Calculated properties

Si(100)-(2×1), with one H on each dimer atom, band of the skeletal bend at C bonded to three C and Hf (mixed with the skeletal bend at CH bonded to two C and Hf; the higher in wavenumber of 2 such; 2 modes per cell) at the reacting site after the step Si-H* + Hf(MeCp)2Me(OMe) → Si-Hf(MeCp)2(OMe)* + CH4, 1.2 nm² cell by r²SCAN+rVV10 (remark: the product may have lower forms) → relative contribution of the named vibration to the band 52 %
β-Si3N4(0001) with 6.0 NH2 and 6.0 NH per nm², band of the rock of NH2 bonded to two Si (one mode per cell) at the reacting site after the step N-H* + MoCl5 → N-MoCl4* + HCl, 1.5 nm² cell by r²SCAN+rVV10 (remark: other bonds also changed, which the equation doesn't show; the product may have lower forms; less sure, as it couples to atoms that were held) → relative contribution of the named vibration to the band 79 %